DFT results

TiAl/In2AsP(001)
functional: r2SCAN with HSE06 band edges
remark: this method failed a lab check: a barrier's change between two contacts on one III–V crystal; this method failed a lab check: a barrier's change between two nitrides or other such compounds on Si or Ge
barrier height Φ_Bn: -0.227 eV
barrier height Φ_Bp: 0.978 eV

MgBr2(0001)/SrGd2O4(100) junction
functional: r2SCAN+rVV10 with HSE06 band edges
remark: 4f levels left out
valence band lineup (MgBr2 measured from SrGd2O4): -3.01 eV
conduction band lineup (MgBr2 measured from SrGd2O4): -2.63 eV

SnO(001) covered by Au(100)
functional: r2SCAN+rVV10
shortest nearest-neighbour distance across the interface: 2.58 Å
dipole potential step across the interface: 1.23 eV

B2Co7Fe8 (space group P4/mbm)
functional: DFT (r2SCAN)
misfit strain ε on the GaAs(001) substrate (optimal simple match with symmetry preserved): 1.6 %

NTi4Zr (space group C2/c)
functional: DFT (r2SCAN)
modulus of rigidity: 67 GPa
Young's modulus: 173 GPa

Cu/BP(110)
functional: DFT (r2SCAN)
energy per unit interface area: 1.85 J/m²

Y3TaO7(010) covered by GaP(100), fit 2
functional: r2SCAN+rVV10
work of separation W_sep: 0.831 J/m²
shortest nearest-neighbour distance across the interface: 1.84 Å
dipole potential step across the interface: 0.418 eV

Fm-3m CoSi2(110) on Fm-3m CaS(100)
functional: r2SCAN+rVV10
shortest nearest-neighbour distance across the interface: 2.56 Å
dipole potential step across the interface: 1.73 eV